monoclinic HfO2, complex formed by an oxygen vacancy and a magnesium-for-hafnium substitution (V_O–Mg_Hf), charge +1, spin 1/2, on the O site with 3 Hf at a mean 2.08 Å, about C1 symmetry, nucleus: Hf with 7 O at 2.04 to 2.26 Å, 4.62 Å from the atom with the most spin / PBEsol on HSE06 geometries (remark: this charge is never the stable one; the isotropic part lacks core polarization) / ¹⁷⁷Hf Fermi contact hyperfine interaction: 1.95 MHz / b(¹⁷⁷Hf) in A∥ = a + 2b: 1.21 MHz